Simulation summary

| Formula | Case | Theory | Remark | Result |
|---|---|---|---|---|
| clean Cu(110) surface | reaction Ru(tmm)(CO)3 → Ru(tmm)(CO)2* + CO* (Ru(tmm)(CO)3 = tricarbonyl(trimethylenemethane)ruthenium) at a full inhibitor layer of aniline (bound by aniline → C6H6N* + ½ H2; 3.7 per nm²), 1.08 nm² cell, gas at 10 Pa | transition-state theory on optB88-vdW//r2SCAN+rVV10 | not checked against measurements; from a constrained structure, not a true saddle; with estimated vibrations | Arrhenius activation energy of the reaction from the adsorbed state (250 °C) 1.20 eV; log10 of the rate constant of the reaction from the adsorbed state in s⁻¹ (250 °C) 1.0; log10 of the reverse rate constant in s⁻¹ (250 °C) 5.6; log10 of the forward rate per site in s⁻¹, ignoring the reverse reaction (250 °C) -6.1 |
| amorphous SiO₂ film surface with an areal OH density of 4.1/nm² | trimethylgallium adsorbed on a full inhibitor layer of (dimethylamino)trimethylsilane (bound by SiMe3(NMe2) + H* → SiC3H9* + C2H7N; 2.8 per nm²), less one molecule per cell,, 1.45 nm² cell, gas at 10 Pa | transition-state theory on HSE06-D3(BJ)//r2SCAN+rVV10 | not checked against measurements; one patch of a glass that a learned potential made; the slab has a lower form; with estimated vibrations | log10 of the equilibrium fractional coverage by the intact molecule, ignoring reactions (250 °C) -9.0 |
| bare TiN(100) | reaction MoO2Cl2 → MoO2Cl2* (between the inhibitors) at a full inhibitor layer of butylsilane (bound by SiH3(nBu) → SiC4H11* + ½ H2; 5.6 per nm²), 1.78 nm² cell, gas at 10 Pa | transition-state theory on rev-vdW-DF2//r2SCAN+rVV10 | not checked against measurements; from a constrained structure, not a true saddle; the reference layer relaxed to a lower form; the top may be a constrained point on the way into the layer; with estimated vibrations | log10 of the net rate per site in s⁻¹, ignoring competing reactions (250 °C) -30.4; log10 of the net rate per site in s⁻¹, ignoring competing reactions (400 °C) -23.7; log10 of the net rate per site in s⁻¹, ignoring competing reactions (550 °C) -19.4 |
| wurtzite CoO(0001) with 5.7 bridging OH per nm² (a model of cobalt's native oxide), carrying the product of Ru(dmbd)(CO)3 → Ru(dmbd)(CO)2* + CO | reaction Ru(dmbd)(CO)2* + H2 → Ru(dmbd)(CO)2(H2) (which leaves the surface), 1.40 nm² cell, gas at 10 Pa | transition-state theory on r2SCAN+rVV10 | not checked against measurements; other bonds change too | log10 of the reverse rate constant in s⁻¹ (250 °C) 5.0; Arrhenius activation energy of desorption of the gaseous product (250 °C) 1.32 eV; log10 of the prefactor of desorption of the gaseous product in s⁻¹ (250 °C) 18.1; log10 of the rate constant of desorption of the gaseous product in s⁻¹ (250 °C) 5.4 |
| a-HfO₂ (6.7 OH nm⁻²) bearing O-Ru(dmpd)* from O-H* + Ru(dmpd)2 → O-Ru(dmpd)* + Hdmpd | H2 adsorbed, 1.19 nm² cell | transition-state theory on HSE06-D3(BJ)//r2SCAN+rVV10 | not checked against measurements; one patch of a glass that a learned potential made; the precursor's own reaction is doubtful | Arrhenius activation energy of molecular desorption (250 °C) 0.27 eV; log10 of the rate constant of molecular desorption in s⁻¹ (150 °C) 12.2; log10 of the rate constant of molecular desorption in s⁻¹ (250 °C) 12.9 |
| hydroxylated hexagonal La2O3(0001), with 10.0 OH per nm² | tricarbonyl(trimethylenemethane)ruthenium adsorbed on a full inhibitor layer of aniline (bound by aniline + OH* → C6H6N* + H2O; 3.3 per nm²), 1.20 nm² cell, gas at 10 Pa | transition-state theory on r2SCAN+rVV10 | not checked against measurements; the slab has a lower form; the surface has many forms, and lower ones may exist; with estimated vibrations | log10 of the equilibrium fractional coverage by the intact molecule, ignoring reactions (250 °C) -7.7 |
| OH-terminated a-MoO₃ (4.1 OH/nm²) as a model for molybdenum native oxide | reaction [C6H5N]H* + Ru(EtCp)2 → [C6H5N]Ru(EtCp)* + EtCpH (Ru(EtCp)2 = bis(ethylcyclopentadienyl)ruthenium) at a full inhibitor layer of aniline (bound by aniline + OH* → C6H6N* + H2O; 2.7 per nm²), less one molecule per cell,, 1.46 nm² cell | rev-vdW-DF2//r2SCAN+rVV10 | not checked against measurements; one patch of a glass that a learned potential made | transition-state energy (relative to the separated reactants) 1.45 eV; activation barrier (from the adsorbed state) 2.29 eV; reaction energy (from the separated reactants to the adsorbed products) 0.52 eV |
| native-oxide model for ruthenium consisting of a disordered RuO₂ layer on Ru(0001) with 3.8 OH per square nanometre | reaction O-H* + Ru(EtCp)2 → O-Ru(EtCp)* + EtCpH (Ru(EtCp)2 = bis(ethylcyclopentadienyl)ruthenium) at a full inhibitor layer of aniline (bound by aniline + OH* → C6H6N* + H2O; 3.8 per nm²), less one molecule per cell,, 1.57 nm² cell | optB88-vdW//r2SCAN+rVV10 | not checked against measurements; its electronic state is in doubt; one patch of a glass that a learned potential made | transition-state energy (relative to the separated reactants) 0.76 eV; activation barrier (from the adsorbed state) 2.31 eV; shift of the transition-state energy by the inhibitor (inhibited less uninhibited surface, each at its best site) 0.67 eV; reaction energy (from the separated reactants to the adsorbed products) 0.28 eV; reaction energy (from the separated reactants to the separated products) 0.82 eV |